Calculated properties

GGA-PBEsol predicts that MgV2Rh3 [P4/mmm] has a volume of 13.8 Å3/atom.
r²SCAN predicts that Bi substituting for Si in orthorhombic barium orthosilicate (1 of 4 replaced) has a substitution energy E_sub of 8.68 eV.
r²SCAN predicts that CdGa5Al5O16 [Cm] has a lattice parameter a of 10.09 Å, a unit-cell edge length b of 5.836 Å, a cell length c of 9.855 Å and an angle β between the conventional lattice vectors a and c of 109.8 °.
WC predicts that cubic Co3Al [Fm-3m] has a magnetic moment of 0.98 μ_B/atom.